{"compound": "H atom elimination from ZnHBr upon gas-phase electron capture to leave the ZnBr⁻ anion", "method": "CCSD(T)//ωB97X-D3(BJ)", "remark": "not checked against measurements", "0 K thermochemical threshold energy [eV]": 1.13}
{"compound": "gas-phase dissociative ionization e⁻ + PCl2(NEt2) → PCl(NEt2) + Cl⁺ + 2 e⁻", "method": "ωB97M-V//ωB97X-D3(BJ)", "remark": "not checked against measurements", "0 K thermochemical threshold energy [eV]": 16.56}
{"compound": "gas-phase ion-pair formation e⁻ + MoCl4(OiPr) → MoCl3(OiPr)⁺ + Cl⁻ + e⁻", "method": "r2SCAN-D4//ωB97X-D3(BJ)", "remark": "not checked against measurements", "0 K thermochemical threshold energy [eV]": 6.69}
{"compound": "gas-phase ion-pair formation e⁻ + HfH(vinyl)3 → HfH(vinyl)2⁺ + C2H3⁻ + e⁻", "method": "r2SCAN-D4//ωB97X-D3(BJ)", "remark": "not checked against measurements", "0 K thermochemical threshold energy [eV]": 9.29}
{"compound": "electron-impact dissociative attachment of WOBr4 gas forming WOBr3 and Br⁻", "method": "ωB97M-V//ωB97X-D3(BJ)", "remark": "not checked against measurements", "0 K thermochemical threshold energy [eV]": -1.37}
{"compound": "the gas-phase dissociative electron attachment e⁻ + ScCl2I → ScCl2 + I⁻", "method": "r2SCAN-D4//ωB97X-D3(BJ)", "remark": "not checked against measurements", "0 K thermochemical threshold energy [eV]": 0.80}
{"compound": "gas-phase dissociative electron attachment e⁻ + Si(CH2tBu)(OMe)3 → Si(CH2tBu)(OMe)2⁻ + OCH3", "method": "ωB97M-V//ωB97X-D3(BJ)", "remark": "not checked against measurements", "0 K thermochemical threshold energy [eV]": 3.93}
{"compound": "the gas-phase dissociative ionization e⁻ + MoCl3(OMe) → MoCl2(OMe) + Cl⁺ + 2 e⁻", "method": "CCSD(T)//ωB97X-D3(BJ)", "remark": "not checked against measurements", "0 K thermochemical threshold energy [eV]": 16.24}
{"compound": "the gas-phase dissociative ionization e⁻ + HOCH2CH2OH → CH2CH2OH⁺ (rearranged) + OH + 2 e⁻", "system": "parent molecule: ethylene glycol", "method": "CCSD(T)//ωB97X-D3(BJ)", "0 K thermochemical threshold energy [eV]": 10.46}
{"compound": "gas-phase dissociative ionization e⁻ + GaMe2(NHMe) → GaMe2⁺ + NHMe + 2 e⁻", "method": "B2GP-PLYP-D3(BJ)//ωB97X-D3(BJ)", "remark": "not checked against measurements", "0 K thermochemical threshold energy [eV]": 9.58}
{"compound": "gas-phase dissociative ionization e⁻ + Sn(NMe2)2 → Sn(NMe2)⁺ + NMe2 + 2 e⁻", "method": "ωB97M-V//ωB97X-D3(BJ)", "remark": "not checked against measurements", "0 K thermochemical threshold energy [eV]": 8.84}
{"compound": "the gas-phase dissociative electron attachment e⁻ + TaH3 → TaH2⁻ + H", "method": "PBE0-D3(BJ)//ωB97X-D3(BJ)", "remark": "not checked against measurements; a ground state's spin is unsure", "0 K thermochemical threshold energy [eV]": 2.26}
{"compound": "reaction C2F5CH2OH(g) + e⁻ → CF3CFCH2OH⁺(g, rearranged) + F⁻(g) + e⁻", "system": "parent molecule: 2,2,3,3,3-pentafluoro-1-propanol", "method": "PBE0-D3(BJ)//ωB97X-D3(BJ)", "remark": "not checked against measurements", "0 K thermochemical threshold energy [eV]": 9.98}
{"compound": "the gas-phase dissociative ionization e⁻ + AgF2 → AgF + F⁺ + 2 e⁻", "method": "r2SCAN-D4//ωB97X-D3(BJ)", "remark": "not checked against measurements", "0 K thermochemical threshold energy [eV]": 19.98}
{"compound": "the gas-phase dissociative ionization e⁻ + SH(NEtMe) → S(NEtMe) + H⁺ + 2 e⁻", "method": "B2GP-PLYP-D3(BJ)//ωB97X-D3(BJ)", "remark": "not checked against measurements", "0 K thermochemical threshold energy [eV]": 16.37}
{"compound": "gas-phase dissociative electron attachment e⁻ + n-C6H14 → CH3CHCH2CH2CH2CH3⁻ + H", "system": "parent molecule: hexane", "method": "r2SCAN-D4//ωB97X-D3(BJ)", "remark": "not checked against measurements", "0 K thermochemical threshold energy [eV]": 4.18}
{"compound": "gas-phase dissociative ionization e⁻ + Rh(Me-amd)(cod) → Rh(cod)⁺ + Me-amd + 2 e⁻", "system": "Me-amd: N,N'-dimethylacetamidinato, cod: 1,5-cyclooctadiene", "method": "PBE0-D3(BJ)//ωB97X-D3(BJ)", "remark": "not checked against measurements", "0 K thermochemical threshold energy [eV]": 9.64}
{"compound": "polar dissociation of an isolated TiBr4 molecule to TiBr3⁺ and Br⁻ by electron impact", "method": "ωB97M-V//ωB97X-D3(BJ)", "remark": "not checked against measurements", "0 K thermochemical threshold energy [eV]": 8.55}
{"compound": "electron-impact dissociative attachment of CF2ClCF2Cl gas forming CF2ClCF2 and Cl⁻", "system": "parent molecule: 1,2-dichlorotetrafluoroethane", "method": "PBE0-D3(BJ)//ωB97X-D3(BJ)", "remark": "not checked against measurements", "0 K thermochemical threshold energy [eV]": -0.06}
{"compound": "electron-impact ion-pair formation of Bi⁺ and F⁻ from gas-phase BiF", "method": "ωB97M-V//ωB97X-D3(BJ)", "remark": "not checked against measurements; an atom's spin-orbit lowering may be too small", "0 K thermochemical threshold energy [eV]": 7.84}
{"compound": "the gas-phase dissociative ionization e⁻ + B(PH3) → B + PH3⁺ + 2 e⁻", "method": "B2GP-PLYP-D3(BJ)//ωB97X-D3(BJ)", "remark": "not checked against measurements; a ground state's spin is unsure", "0 K thermochemical threshold energy [eV]": 10.09}
{"compound": "process AlBr2(g) + e⁻ → AlBr(g) + Br⁺(g) + 2e⁻", "method": "r2SCAN-D4//ωB97X-D3(BJ)", "remark": "not checked against measurements", "0 K thermochemical threshold energy [eV]": 14.53}
{"compound": "gas-phase dissociative electron attachment e⁻ + TaCl4(OiPr) → TaCl4⁻ + OiPr", "method": "PBE0-D3(BJ)//ωB97X-D3(BJ)", "remark": "not checked against measurements; a ground state's spin is unsure", "0 K thermochemical threshold energy [eV]": 2.30}
{"compound": "process TaOF(g) + e⁻ → TaO(g) + F⁺(g) + 2e⁻", "method": "CCSD(T)//ωB97X-D3(BJ)", "remark": "not checked against measurements", "0 K thermochemical threshold energy [eV]": 23.17}
{"compound": "gas-phase ion-pair process e⁻ + SiCl2(NH2)2 → SiCl2(NH2)⁺ + NH2⁻ + e⁻", "method": "B2GP-PLYP-D3(BJ)//ωB97X-D3(BJ)", "remark": "not checked against measurements", "0 K thermochemical threshold energy [eV]": 11.00}
{"compound": "the gas-phase dissociative electron attachment e⁻ + tBuNHNH2 → tBu⁻ + N2H3", "system": "parent molecule: tert-butylhydrazine", "method": "PBE0-D3(BJ)//ωB97X-D3(BJ)", "remark": "not checked against measurements", "0 K thermochemical threshold energy [eV]": 2.73}
{"compound": "process GaCl2(AsH3)(g) + e⁻ → GaCl(AsH3)(g) + Cl⁺(g) + 2e⁻", "method": "r2SCAN-D4//ωB97X-D3(BJ)", "remark": "not checked against measurements", "0 K thermochemical threshold energy [eV]": 15.54}
{"compound": "gas-phase dissociative electron attachment e⁻ + GeH3(iBu) → GeH2(iBu)⁻ + H", "method": "r2SCAN-D4//ωB97X-D3(BJ)", "remark": "not checked against measurements", "0 K thermochemical threshold energy [eV]": 2.01}
{"compound": "the gas-phase dissociative ionization e⁻ + Ru(NMe2)3 → Ru(NMe2)2⁺ + NMe2 + 2 e⁻", "method": "PBE0-D3(BJ)//ωB97X-D3(BJ)", "remark": "not checked against measurements", "0 K thermochemical threshold energy [eV]": 9.27}
{"compound": "F atom elimination from ScF2 upon gas-phase electron capture to leave the ScF⁻ anion", "method": "CCSD(T)//ωB97X-D3(BJ)", "remark": "not checked against measurements", "0 K thermochemical threshold energy [eV]": 5.68}
{"compound": "F atom elimination from MoO2F upon gas-phase electron capture to leave the MoO2⁻ anion", "method": "B2GP-PLYP-D3(BJ)//ωB97X-D3(BJ)", "remark": "not checked against measurements", "0 K thermochemical threshold energy [eV]": 4.00}
{"compound": "the gas-phase dissociative electron attachment e⁻ + CF3CH2 → CF3CH⁻ + H", "system": "parent molecule: 2,2,2-trifluoroethyl radical", "method": "PBE0-D3(BJ)//ωB97X-D3(BJ)", "remark": "not checked against measurements", "0 K thermochemical threshold energy [eV]": 2.83}